PbSn3Se4 (Pm-3m, #221), (110)-oriented surface; r2SCAN+rVV10; surface energy 0.4 J/m²
Sc2Au4ZnAl (P4/mmm, #123), (312)-oriented surface; DFT (r2SCAN); surface energy 1.2 J/m²
K3Cu3P2 (R-3m, #166), (0001)-oriented surface; r2SCAN+rVV10; surface energy 0.4 J/m²
Y2ZrBi2Se (P6_3/mmc, #194), (10-11)-oriented surface; DFT (r2SCAN); surface energy 0.8 J/m²
TiMnH (Pmma, #51), (100)-oriented surface; DFT (r2SCAN); surface energy 1.8 J/m²
Si3B22C4 (P1, #1), (01-1)-oriented surface; DFT (r2SCAN) (remark: may be polar); surface energy 2.5 J/m²
BaIn2BiSb (Pnma, #62), (210)-oriented surface; r2SCAN+rVV10; surface energy 0.6 J/m²
Ca(BrO3)2 (Fdd2, #43), (010)-oriented surface; DFT (r2SCAN); surface energy 0.3 J/m²